DFT results

ordered K0.5Na0.5H2N (Pm) / AM05 / electron effective mass m*: 0.42 m_0
In2Ga5P7 (R3m) / PBE / electron effective mass m*: 0.08 m_0
BaFCl (P4/nmm) / LDA / electron effective mass m*: 0.51 m_0
Br2Cl3F3 (Cm), +2.25% biaxial strain in the (001) plane, other dimensions held / PBE+D3(BJ) (remark: doubtful) / electron effective mass m*: 1.74 m_0